Simulation summary

Formula; Symmetry; Case; Method; Result
GeIn4STe6; P-3m1; -; rVV10; volume 30.5 Å^3/atom
VCsOBrCl3; P1; (100) in-plane biaxial strain of -1%; r²SCAN; "cell length a 5.487 Å; unit-cell parameter b 6.233 Å; unit cell dimension c 6.968 Å; theoretical density 3.177 g/cm^3; average nearest-neighbor distance 2.268 Å; smallest first-neighbour distance of chlorine 2.251 Å"
TaFeCoPb; F-43m; -; PET-OMat-S (machine-learned potential); lowest Γ-point phonon frequency excluding acoustic modes (imaginary reported as negative) 114.4 1/cm
AlAsSiSe; P3m1; -; HSE06+D3; theoretical band gap Eg 1.70 eV